Crystal, Space group, System, Theory, Remark, Result
"Al,Y-codoped polar orthorhombic (Pca2_1) Hf0.5Zr0.5O2 with Al on 6.25% and Y on 6.25% of the cation sites and compensating vacancies on 3.12% of the O sites", -, "at zero stress, single quasirandom Hf14Zr14Al2Y2O62 supercell without domain walls, tensor axes: 1 long axis, 3 along P (P = 0 in fluorite)", DFT-LDA, not checked against measurements, "piezoelectric constant d33,f of a clamped film (along c) -8.63 pm/V"
"fluorinated monoclinic HfO2(001), with 7.6 bridging F per nm²", -, "etch step *HfF2 + HF(g) → *HfF2-F + H (on 1 O) (HF splitting its H-F bond), cell area 1.06 nm²", ωB97M-V//r2SCAN+rVV10, "not checked against measurements; the surface is metastable, as it has a lower form", reaction energy (from the separated reactants to the product) -1.66 eV
the gas-phase dissociative ionization e⁻ + GeH(OH) → Ge(OH)⁺ + H + 2 e⁻, -, -, B2GP-PLYP-D3(BJ)//ωB97X-D3(BJ), not checked against measurements, thermochemical threshold energy at 0 K 9.60 eV
aqueous Ge-Si scission with HF2⁻ as the etching species (Ge(SiH3)(OH)2-SiH3 cluster for SiGe), -, "1 further explicit water, etchant at 1 mol/L, associative path", ωB97M-V/SMD//B3LYP-D4, "this method missed its lab check; with so few waters the separated reactants lie too high, so the etchant seems too reactive", "Gibbs energy of the reactant complex relative to the separated reactants (25 °C) 14.0 kJ/mol; Gibbs energy of the first transition state relative to the separated reactants (Ge-F forms, 25 °C) 49.8 kJ/mol; Gibbs energy of the first intermediate relative to the separated reactants (adduct, 25 °C) 33.8 kJ/mol; Gibbs energy of the second intermediate relative to the separated reactants (with the bond broken and a new group on the center, 25 °C) 118.7 kJ/mol; Gibbs energy of the third transition state relative to the separated reactants (3 H transfers, 25 °C) 127.9 kJ/mol; Gibbs energy of the product complex relative to the separated reactants (25 °C) -37.7 kJ/mol"
Ge(110) covered with hydrogen except at the reacting site, -, "band of the symmetric C-H stretch of CH3 bonded to Si (one mode per cell) at the reacting site after the step SiH3CH3(g) → SiH2CH3* + H* (at two bonded surface atoms (bare Ge and bare Ge)), simulation cell of 1.4 nm²", r2SCAN+rVV10, the product may have lower forms, mean length of the stretching bonds 1.093 Å; Cartesian force constant between the bond's two atoms (along the bond) 30.3 eV/Å²
tetragonal Al3Nb, "I4/mmm, no. 139", "stoichiometric composition, Strukturbericht D0_22", r2SCAN + transition-state theory with r2SCAN vibrations, this method missed its lab check on diffusion in compounds; leaves out a mechanism that could be faster; uses lower magnetic states in which it wasn't relaxed; a lower path may exist, Arrhenius activation energy at 300 °C of the net-transport (not tracer) diffusivity of Nb (in the basal plane) 5.04 eV; log10 of the net-transport (not tracer) diffusivity of Nb in cm²/s at 100 °C (in the basal plane) -68.2; log10 of the net-transport (not tracer) diffusivity of Nb in cm²/s at 300 °C (in the basal plane) -44.5; log10 of the net-transport (not tracer) diffusivity of Nb in cm²/s at 400 °C (in the basal plane) -37.9; prefactor of the net-transport (not tracer) diffusivity of Nb (in the basal plane) 0.6 cm²/s; activation volume of the net-transport (not tracer) diffusivity of Nb (in the basal plane) 1.60 atomic volumes
loss of OH⁺ from gaseous MoO2(OH)⁺ to leave neutral MoO2, -, -, ωB97M-V//ωB97X-D3(BJ), not checked against measurements, dissociation energy at 0 K 8.78 eV
bare W(110) slab, -, "reaction HfCp2Me2 → Hf(C5H5)2Me* + Me* (HfCp2Me2 = bis(cyclopentadienyl)dimethylhafnium) at a full inhibitor layer of aniline (bound by aniline → C6H6N* + ½ H2; 2.0 per nm²), less one molecule per cell,, cell footprint 1.48 nm², gas pressure set to 10 Pa", transition-state theory on optB88-vdW//r2SCAN+rVV10, not checked against measurements; with estimated vibrations, "log10 of the forward rate per site in s⁻¹, ignoring the reverse reaction (250 °C) 4.0"
cubic Ir, "Fm-3m, no. 225", "H at an interstitial site, lowest-energy site, H coordinated by 6 Ir", r²SCAN, -, shortest H-Ir distance 1.97 Å; distance of H from the nearest ideal Ir site 1.93 Å
low quartz (SiO2), -, "O–As defect pair (O(i)–As(Si)), charge 0, spin 1/2, about C1 symmetry, nucleus: O with 1 As at 1.72 Å, part of the defect and with the most spin", DD-PBE0 on HSE06 geometries, -, isotropic ¹⁷O hyperfine coupling a -45.8 MHz; axial ¹⁷O hyperfine coupling b (A∥ = a + 2b) -136 MHz; quadrupole coupling eQVzz/h of ¹⁷O 12.2 MHz; net spin on the atom (in its Voronoi cell) 0.880 electrons
"β-Si3N4(0001) with 6.0 OH and 6.0 NH per nm², carrying the product of Ru(dmbd)(CO)3 → Ru(dmbd)(CO)2* + CO", -, "reaction Ru(dmbd)(CO)2* + H2 → Ru(dmbd)(CO)2(H2) (which leaves the surface), supercell area of 1.50 nm²", r2SCAN+rVV10, the saddle may be that of another motion; the slab has a lower form, Ru-H distance at the transition state (a bond that the reaction forms) 2.31 Å; Ru-O distance at the transition state (a bond that the reaction breaks) 3.07 Å; lower bound on the transition state's imaginary frequency 51 cm-1; zero-point correction to the transition-state energy (relative to the separated reactants) 0.06 eV
amorphous Ta2O5 with 4.7 OH per nm², -, "tetrakis(dimethylamido)hafnium adsorbed, 1.27 nm² cell, gas at 10 Pa", transition-state theory on ωB97M-V//r2SCAN+rVV10, not checked against measurements; one patch of a glass that a learned potential made; the slab has a lower form, "log10 of the equilibrium fractional coverage by the intact molecule, ignoring reactions (250 °C) 0.0"